Sr2NF in Fd-3m; HSEsol; net moment 0.00 μB per atom